Formula  Symmetry  Case  Functional  Calculated band gap [eV]
tetragonal AlAu₂GaMg₂  P4̄m2, tetragonal  -  BEEF-vdW  0.0
tetragonal Ca₂Ga₃SiY₆  I4mm, tetragonal  -  HSE12+SOC  0.0
monoclinic Br₆Ca₂Pb  C2/m, monoclinic  -1.2% biaxial strain in the (001) plane  RS-DDH+SOC  4.6
cubic O₈TiZr₃  P4̄3m, cubic  +1.6% biaxial strain in the (001) plane, other dimensions held  TASK  4.2